[HLE17] C18H12P4 (P-1), 3 GPa: computed bandgap energy = 0.6 eV